Calculated properties

Compound & Symmetry & Method & Remark & Result & measured \\
\hline
monoclinic Sb(SeO$_{3}$)F & P2$_{1}$/m, monoclinic & r2SCAN+rVV10 & - & effective mass of holes in the b direction 0.53 m₀; effective mass of holes at an angle of 4° to [10−1] 2.9 m₀; effective mass of holes at an angle of 17° to [101] 5.2 m₀ & - \\
cubic KI & Pm-3m, cubic & r2SCAN+rVV10 & - & m$_{e}$* 0.31 m₀ & KI (phase not stated): electron mass = 0.536 m_e (polaron mass, at 5 K or lower, cyclotron resonance) \\
hexagonal Cs$_{4}$Rb$_{2}$BiSb & P-6m2, hexagonal & r2SCAN+rVV10 shifted to the HSE06 gap & - & theoretical absorption edge offset above E$_{g}$ 0.36 eV; absorption threshold for vertical transitions at α = 10 μm⁻¹ 1.57 eV; direct-transition absorption coefficient α(589 nm) 29 per μm; maximum theoretical PV efficiency for a 0.5-micrometer-thick absorber (direct absorption only) 11.6 % & - \\
orthorhombic Ba$_{2}$U$_{2}$O$_{7}$ & Imma, orthorhombic & r2SCAN+U & - & second-order elastic constant C$_{11}$ 208 GPa; second-order elastic constant C$_{12}$ 94.5 GPa; second-order elastic constant C$_{13}$ 64.0 GPa; second-order elastic constant C$_{22}$ 164 GPa; second-order elastic constant C$_{23}$ 75.9 GPa; second-order elastic constant C$_{33}$ 173 GPa & - \\
tetragonal Mg$_{3}$PdZn$_{2}$ & P4/mmm, tetragonal & DFT (r2SCAN) & - & spectral extent of optical hyperbolicity 0.00 eV; absorptive part ε$_{2}$ of the interband dielectric function averaged from 800 to 2500 nm 56 & - \\
monoclinic Tl$_{2}$OsO$_{2}$F$_{4}$ & C2/m, monoclinic & DFT (r2SCAN) & - & formation energy from the elements -1.72 eV/atom & - \\
orthorhombic PdCu$_{5}$Ga$_{2}$ & Pbam, orthorhombic & DFT (r2SCAN) & - & theoretical bandgap 0.00 eV & - \\
K2PaPuSe4 & P2/m & r2SCAN+rVV10 & - & average Bader volume of K 21.3 Å3; average Bader volume of Pa 22.5 Å3; average Bader volume of Pu 22.6 Å3; average Bader volume of Se 37.7 Å3 & - \\
monoclinic CsKAuSb & P2$_{1}$/m, monoclinic & r2SCAN+rVV10 & - & electron effective mass along the b axis 0.22 m₀; electron effective mass at 2° from the a axis 0.50 m₀; electron effective mass along a direction 2° from the reciprocal axis c* 1.5 m₀ & - \\
Ca2Pd2Si & Immm & DFT (r2SCAN) & - & minimum palladium–silicon bond distance d$_{min}$ 2.48 Å; minimum calcium–palladium bond distance d$_{min}$ 3.06 Å & - \\
Mn5Fe(PO4)6 & P1 & r2SCAN+U & - & second-order elastic constant C$_{11}$ 214 GPa; second-order elastic constant C$_{12}$ 102 GPa; second-order elastic constant C$_{13}$ 113 GPa; second-order elastic constant C$_{22}$ 238 GPa; second-order elastic constant C$_{23}$ 96.4 GPa; second-order elastic constant C$_{33}$ 199 GPa & - \\
KCa2MnCl8 & P2/m & r2SCAN+U+rVV10 & - & density-of-states mass of conduction electrons 9.5 m₀; CB effective density of states at 300 K 7.3e+20 per cm³; energy of the next same-spin conduction band above the lowest conduction band 2.54 eV; m$_{h}$ 11 m₀; density of states effective mass of holes 10 m₀; N$_{v}$ at 300 K 7.9e+20 per cm³ & - \\
tetragonal SrZnSbF & P4/nmm, tetragonal & r2SCAN shifted to the HSE06 gap & - & n(0) 2.91; optical permittivity ε$_{opt}$ 8.48; refractive index at 589 nm 3.36; long-wavelength birefringence 0.302; optical anisotropy Δn (589 nm) 0.578; absorption threshold for vertical transitions at α = 1 μm⁻¹ 2.63 eV & - \\
rhombohedral CaMg$_{2}$Au$_{2}$Ga$_{2}$ & R-3m, rhombohedral & DFT (r2SCAN) & - & Mg quadrupolar coupling magnitude 0.443 MHz; highest-frequency Mg NQR line 0.133 MHz; electric field gradient V$_{zz}$ at Ga 13.3 ×10²¹ V/m²; asymmetry parameter of the electric field gradient at Ga 0.00; Ga quadrupolar coupling magnitude 55.1 MHz; highest-frequency Ga NQR line 27.6 MHz & - \\
monoclinic NiSi & C2/m, monoclinic & DFT (r2SCAN) & - & Ni 3d partial density of states at the Fermi level per eV per Ni atom 0.29; Si 3p partial density of states at the Fermi level per eV per Si atom 0.19 & - \\
tetragonal Hf$_{2}$CrAl & P4/mmm, tetragonal & DFT (r2SCAN) & - & electric field gradient V$_{zz}$ at Hf 2.78 ×10²¹ V/m²; asymmetry parameter of the electric field gradient at Hf 0.00; Hf quadrupolar coupling magnitude 226 MHz; highest-frequency Hf NQR line 48.5 MHz; electric field gradient V$_{zz}$ at Cr 3.97 ×10²¹ V/m²; asymmetry parameter of the electric field gradient at Cr 0.00 & - \\
monoclinic Cs$_{3}$Nd$_{2}$BiSe$_{6}$ & C2/m, monoclinic & r2SCAN+rVV10 shifted to the HSE06 gap & 4f levels left out & absorption threshold for vertical transitions at α = 1 μm⁻¹ 3.24 eV; theoretical absorption edge offset above E$_{g}$ 0.31 eV; absorption threshold for vertical transitions at α = 10 μm⁻¹ 3.42 eV; direct-transition absorption coefficient α(589 nm) 0.00 per μm; maximum theoretical PV efficiency for a 0.5-micrometer-thick absorber (direct absorption only) 2.3 % & - \\
hexagonal Y$_{3}$RhAl$_{3}$Sn$_{2}$ & P-62m, hexagonal & DFT (r2SCAN) & - & minimum rhodium–aluminum bond distance d$_{min}$ 2.69 Å; minimum yttrium–rhodium bond distance d$_{min}$ 2.86 Å; minimum aluminum–tin bond distance d$_{min}$ 2.91 Å & - \\
C10H8BrS8 & C2/c & r2SCAN+rVV10 & - & C 2p partial density of states at the Fermi level per eV per C atom 0.058; H 1s partial density of states at the Fermi level per eV per H atom 0.001; S 3p partial density of states at the Fermi level per eV per S atom 0.13; Br 4p partial density of states at the Fermi level per eV per Br atom 0.055 & - \\
monoclinic Na$_{3}$MnBr$_{6}$ & C2/c, monoclinic & r2SCAN+U+rVV10 & - & magnetic moment 0.40 μB/atom & - \\
trigonal RbKPuCl$_{6}$ & P-31c, trigonal & r2SCAN+rVV10 & - & modulus of the Pu atomic spin moment with SO coupling 3.67 μB; total spin moment (SOC included) 3.86 μB per formula unit & - \\
EuAl2 & Fd-3m & DFT (r2SCAN) & - & shortest Al–Al distance 2.84 Å; minimum europium–aluminum bond distance d$_{min}$ 3.33 Å & - \\
tetragonal ScRhGaAl$_{4}$ & P4/mmm, tetragonal & DFT (r2SCAN) & metallic, and in good metals electrons carry most of the heat & Wiedemann–Franz estimate of κ$_{e}$ at T = 300 K 55 W m⁻¹ K⁻¹; Pugh's ratio B/G 1.55; compressional wave velocity 6.62 km/s; transverse speed of sound 3.90 km/s; average sound velocity 4.32 km/s; T$_{Debye}$ 503 K; κ$_{min}$ 1.2 W m⁻¹ K⁻¹ & - \\
hexagonal Mg$_{6}$CdIn & P-6m2, hexagonal & DFT (r2SCAN) & - & minimum magnesium–cadmium bond distance d$_{min}$ 3.11 Å; minimum magnesium–indium bond distance d$_{min}$ 3.13 Å & - \\
monoclinic C$_{10}$H$_{10}$F$_{4}$N$_{3}$NbO & Cc, monoclinic & r2SCAN+rVV10 shifted to the HSE06 gap & - & n(0) 1.82; optical permittivity ε$_{opt}$ 3.30; refractive index at 589 nm 1.88; long-wavelength birefringence 0.188; optical anisotropy Δn (589 nm) 0.237; Abbe no. 15 & - \\
Ca2FeRuB2 & P-4m2 & r2SCAN+rVV10 & - & d ln μ/d ln V of the magnetic moment μ -0.98; K 41.8 GPa & - \\
trigonal Ca$_{4}$Mg$_{3}$In$_{2}$ & P-3m1, trigonal & DFT (r2SCAN) & - & occupation n_5s per In atom 1.6; mean energy of the filled indium 5s states measured from the Fermi level -5.39 eV; occupation n_5p per In atom 3.7; mean energy of the filled indium 5p states measured from the Fermi level -1.43 eV & - \\
PtZn2Al & Pmmn & DFT (r2SCAN) & - & D(E$_{F}$) with spin-orbit interaction 0.25 per eV per atom; E$_{coh}$ with spin-orbit coupling 3.42 eV/atom & - \\
hexagonal LaHSe & P6$_{3}$/mmc, hexagonal & DFT (r2SCAN) & - & formation energy from the elements -1.76 eV/atom & - \\
tetragonal Mg$_{4}$Pt$_{5}$Cu & P4/mmm, tetragonal & DFT (r2SCAN) & - & second-order elastic constant C$_{11}$ 239 GPa; second-order elastic constant C$_{12}$ 78.0 GPa; second-order elastic constant C$_{13}$ 136 GPa; second-order elastic constant C$_{33}$ 164 GPa; second-order elastic constant C$_{44}$ 90.8 GPa; second-order elastic constant C$_{66}$ 68.7 GPa & - \\
HoCoGe2 & Cmcm & DFT (r2SCAN) & - & D$_{calc}$ 8.88 g/cm^3 & - \\
orthorhombic Ca1 Co2 Cu1 F8 & Cmmm & r2SCAN+U & - & ⟨q$_{Bader}$⟩(Ca) 1.69 e; ⟨q$_{Bader}$⟩(Cu) 1.43 e; ⟨q$_{Bader}$⟩(Co) 1.56 e; ⟨q$_{Bader}$⟩(F) -0.78 e & - \\